Computed values

Q: What does PBEsol give for fcc Pt (under biaxial strain of +0.75% in the (111) plane)?
A: The resistivity at 300 K is 7.9 μΩ cm.
As measured, unstrained Pt (fcc, Fm-3m) has a resistivity of 9.81 μΩ cm (273 K).

Q: What does r2SCAN give for Ta3Mo5 (P4mm)?
A: The resistivity at 300 K is 6.7 μΩ cm.

Task: estimate the PBEsol result for Hf3C2 (R-3m).
Answer: resistivity at 300 K 19.2 μΩ cm

Q: What does r2SCAN give for MgZr₂Cu (P4mm)?
A: The resistivity at 300 K is 25.2 μΩ cm.

Q: What does PBEsol give for Zr₂AgAl (I4/mmm) (lattice parameters set to Zr₂ZnAl values)?
A: The resistivity at 300 K is 22.1 μΩ cm.

Q: What does PBEsol give for NiRh2 (Immm)?
A: The resistivity at 300 K is 11.6 μΩ cm.

Task: estimate the PBEsol result for Sc₃NiCu₂ (P4/mmm) (lattice parameters set to Sc₃NiZn₂ values).
Answer: resistivity at 300 K 24.7 μΩ cm

Q: What does r2SCAN give for Ti₄InGeN₂ (P6̄m2)?
A: The resistivity at 300 K is 33.6 μΩ cm.

Task: estimate the PBEsol result for IrRh₃ (I4/mmm).
Answer: resistivity at 300 K 5.7 μΩ cm

Task: estimate the r2SCAN result for Hf₂AlO (P6₃/mmc).
Answer: resistivity at 300 K 50.3 μΩ cm

Q: What does r2SCAN give for YLaSi2 (Pmc21)?
A: The resistivity at 300 K is 48.4 μΩ cm.

Q: What does PBEsol give for AgNiZn₂ (P4/mmm)?
A: The resistivity at 300 K is 7.4 μΩ cm.

Q: What does PBEsol give for CaHfCu₄Al₂ (P6̄m2)?
A: The resistivity at 300 K is 22.3 μΩ cm.

Q: What does r2SCAN give for ScHfN₂ (R3̄m)?
A: The resistivity at 300 K is 10.9 μΩ cm.

Task: estimate the r2SCAN result for Ru₅Pt₃ (P6̄m2).
Answer: resistivity at 300 K 16.0 μΩ cm

Q: What does PBEsol give for V₂GaC (P6₃/mmc)?
A: The resistivity at 300 K is 18.2 μΩ cm.

Q: What does PBEsol give for WNbSi2 (P4mm)?
A: The resistivity at 300 K is 28.4 μΩ cm.

Task: estimate the PBEsol result for Ti2ZnN (R-3m).
Answer: resistivity at 300 K 35.2 μΩ cm

Task: estimate the PBEsol result for TaInS₂ (P6̄m2) ([0001] axis strained uniaxially by -1.2%).
Answer: resistivity at 300 K 44.1 μΩ cm

Q: What does r2SCAN give for ZrZn2Sb (I-4m2)?
A: The resistivity at 300 K is 27.5 μΩ cm.

Q: What does PBEsol give for Au₃Li (P4/mmm)?
A: The resistivity at 300 K is 4.1 μΩ cm.

Q: What does r2SCAN give for TiNbNi (Fmmm)?
A: The resistivity at 300 K is 65.8 μΩ cm.

Task: estimate the r2SCAN result for La₂C (P3̄m1).
Answer: resistivity at 300 K 51.6 μΩ cm

Task: estimate the PBEsol result for VWCN (Pm) (remark: doubtful).
Answer: resistivity at 300 K 19.7 μΩ cm

Task: estimate the r2SCAN result for β-Sn (+3% strain along [110], no Poisson relaxation).
Answer: resistivity at 300 K 12.8 μΩ cm
Experiment gives unstrained Sn (white, I41/amd) a resistivity of 11 μΩ cm (298 K).

Task: estimate the r2SCAN result for Zr2MoIn (P4/mmm).
Answer: resistivity at 300 K 36.0 μΩ cm

Q: What does r2SCAN give for RuPt₃ (Cmmm)?
A: The resistivity at 300 K is 17.9 μΩ cm.

Q: What does r2SCAN give for HfZrTa2Si2 (Cm)?
A: The resistivity at 300 K is 27.8 μΩ cm.

Task: estimate the r2SCAN result for C11b Ti₂Pd.
Answer: resistivity at 300 K 15.5 μΩ cm

Task: estimate the PBEsol result for Au₂PdCuIn₂ (C2).
Answer: resistivity at 300 K 17.1 μΩ cm

Task: estimate the PBEsol result for LaGaAl (P6̄m2).
Answer: resistivity at 300 K 42.9 μΩ cm

Task: estimate the r2SCAN result for Pt₂IrAg (Pmmm).
Answer: resistivity at 300 K 22.5 μΩ cm